Task: estimate the r2SCAN meta-GGA result for PbSn2Te3 (space group Immm).
Answer: a-axis lattice constant 4.544 angstrom, cell length b 6.426 angstrom, c lattice constant 13.64 angstrom, mass density 6.897 g cm⁻³ and mean distance to the closest neighbouring atom 3.188 angstrom

Q: What does rVV10 give for H2SeCl (space group P1, No. 1) (remark: doubtful)?
A: The a-axis lattice constant is 3.991 angstrom and the cell length b is 6.125 angstrom.

Q: What does r2SCAN meta-GGA give for NbW3 (space group P42/mmc, No. 131)?
A: The a-axis lattice constant is 5.120 angstrom, the c lattice constant is 5.062 angstrom, the mass density is 16.13 g cm⁻³ and the mean distance to the closest neighbouring atom is 2.618 angstrom.

Q: What does r2SCAN meta-GGA give for CaPd2SiAs (space group I4mm, No. 107)?
A: The a-axis lattice constant is 4.191 angstrom, the c lattice constant is 10.22 angstrom, the mass density is 6.586 g cm⁻³ and the mean distance to the closest neighbouring atom is 2.541 angstrom.

Q: What does rVV10 give for CdSbO2F (space group P21/m, No. 11)?
A: The a-axis lattice constant is 5.346 angstrom, the cell length b is 4.033 angstrom, the c lattice constant is 7.493 angstrom, the mass density is 5.909 g cm⁻³, the mean distance to the closest neighbouring atom is 2.091 angstrom and the conventional unit cell angle β is 97.20 deg.

Q: What does HSE06 hybrid DFT give for In5Ga2P5As2 (space group R3m, No. 160) (at a pressure of 1 GPa)?
A: The a-axis lattice constant is 4.107 angstrom, the c lattice constant is 70.64 angstrom, the mass density is 4.915 g cm⁻³, the mean distance to the closest neighbouring atom is 2.476 angstrom, the minimum distance from P to its nearest neighbors is 2.356 angstrom and the maximum first-shell bond length around phosphorus is 2.549 angstrom.

Task: estimate the r2SCAN meta-GGA result for PtNiGe2Si2 (space group R-3m, No. 166) (+2.4% uniaxial deformation along [0001]).
Answer: a-axis lattice constant 4.019 angstrom, c lattice constant 20.27 angstrom, mass density 7.997 g cm⁻³, mean distance to the closest neighbouring atom 2.451 angstrom, minimum distance from Si to its nearest neighbors 2.432 angstrom and maximum first-shell bond length around silicon 2.506 angstrom

Q: What does r2SCAN meta-GGA give for MgHfPd (space group P4/nmm, No. 129)?
A: The a-axis lattice constant is 3.290 angstrom, the c lattice constant is 10.21 angstrom, the mass density is 9.293 g cm⁻³ and the mean distance to the closest neighbouring atom is 2.791 angstrom.

Q: What does r2SCAN meta-GGA give for Hf2TiSiO8 (space group I-4m2) (at 9 GPa)?
A: The a-axis lattice constant is 6.583 angstrom, the c lattice constant is 6.116 angstrom, the mass density is 7.029 g cm⁻³, the mean distance to the closest neighbouring atom is 1.760 angstrom, the minimum distance from Ti to its nearest neighbors is 1.770 angstrom and the maximum first-shell bond length around titanium is 1.770 angstrom.

Q: What does r2SCAN meta-GGA give for NaYIn2Br6 (space group R3, No. 146)?
A: The a-axis lattice constant is 7.884 angstrom, the c lattice constant is 19.28 angstrom, the mass density is 3.940 g cm⁻³, the mean distance to the closest neighbouring atom is 2.909 angstrom, the minimum distance from Br to its nearest neighbors is 2.782 angstrom and the maximum first-shell bond length around bromine is 3.409 angstrom.

Task: estimate the r2SCAN meta-GGA result for Al3BN2P2 (space group P-4m2).
Answer: a-axis lattice constant 3.320 angstrom, c lattice constant 9.325 angstrom, mass density 2.937 g cm⁻³ and mean distance to the closest neighbouring atom 1.956 angstrom

Q: What does r2SCAN meta-GGA give for ZrAuGa2 (space group P4/mmm, No. 123)?
A: The a-axis lattice constant is 4.198 angstrom, the c lattice constant is 3.962 angstrom, the mass density is 10.17 g cm⁻³ and the mean distance to the closest neighbouring atom is 2.886 angstrom.